Calculated properties

Mn2Co3Si (Cmmm, #65) | SevenNet-0 (machine-learned potential) | formation enthalpy -0.27 eV atom⁻¹
MgTlO6I (P312, #149) | SevenNet-0 (machine-learned potential) | formation enthalpy -1.00 eV atom⁻¹
Hf2Rh2GaAl (P-6m2, #187) | MACE-MPA-0 (machine-learned potential) | formation enthalpy -0.77 eV atom⁻¹
W3VS8 (P-6m2) | DFT-LDA (remark: doubtful) | formation enthalpy -1.13 eV atom⁻¹
TaPdCuIn (F-43m, #216) | DFT (PBEsol) | formation enthalpy -0.08 eV atom⁻¹
dizirconium carbide (P-3m1, #164) | HSE06 hybrid DFT | formation enthalpy -0.73 eV atom⁻¹
ScNbO4 (Cmmm) | DFT-LDA (remark: doubtful: it includes the strain energy of another functional's geometry) | formation enthalpy -3.40 eV atom⁻¹
Ta2Ag9Ni (I4/mmm, #139), I4/mmm order with 56% unlike pairs | MACE-MPA-0 (machine-learned potential) | formation enthalpy 0.31 eV atom⁻¹
CaWAs3 (C2/m) | PET-OMAD-S (machine-learned potential) | formation enthalpy -0.10 eV atom⁻¹
KLuFeCl6 (P312, #149) | r2SCAN meta-GGA | formation enthalpy -2.01 eV atom⁻¹
LuIrFeB2 (I-4m2, #119) | r2SCAN meta-GGA | formation enthalpy -0.52 eV atom⁻¹
SrTe3 (P-42_1m, #113) | DFT (PBEsol) | formation enthalpy -0.81 eV atom⁻¹
ordered Si0.5Ge0.3Sn0.2 (Cm, #8) | SevenNet-0 (machine-learned potential) | formation enthalpy 0.05 eV atom⁻¹
Pd5Li2Sb (I4/mmm) | HSE06 hybrid DFT (remark: doubtful: it includes the strain energy of another functional's geometry) | formation enthalpy -0.55 eV atom⁻¹
Zr4FeAl2O (P-3m1, #164) | HSE06 hybrid DFT (remark: doubtful: it includes the strain energy of another functional's geometry) | formation enthalpy -0.62 eV atom⁻¹
Na2PtC6N6 (P-31m, #162) | DFT-LDA (remark: doubtful: it includes the strain energy of another functional's geometry) | formation enthalpy 0.09 eV atom⁻¹
CdIn4P4S (R3m, #160) | DFT (PBEsol) | formation enthalpy -0.28 eV atom⁻¹
Ti5V (Amm2, #38) | vdW-DF2 (remark: doubtful: it includes the strain energy of another functional's geometry) | formation enthalpy 0.07 eV atom⁻¹
La2Pd4P3 (I-4m2, #119) | HSE06 hybrid DFT | formation enthalpy -1.30 eV atom⁻¹
Hf3PbO (Cmcm, #63) | DFT-LDA (remark: doubtful: it includes the strain energy of another functional's geometry) | formation enthalpy -1.17 eV atom⁻¹
Cd6SnS3Se4 (Cm, #8) | r2SCAN meta-GGA (remark: doubtful: it includes the strain energy of another functional's geometry) | formation enthalpy -0.63 eV atom⁻¹
BAl6P6Sb (R3m, #160) | PET-OMAD-S (machine-learned potential) | formation enthalpy -0.32 eV atom⁻¹
LiPtSn (F-43m, #216) | DFT (PBEsol) | formation enthalpy -0.53 eV atom⁻¹
lutetium monotelluride (P-6m2, #187) | OFR2 | formation enthalpy -1.21 eV atom⁻¹